Computed values

vdW-DF3-opt2 predicts that the GaMo2B(11-20) surface (No. 194) (7.7 Å thick film) (remark: doubtful: it includes the strain energy of another functional's geometry) has a surface energy per unit area of 3.08 J m-2.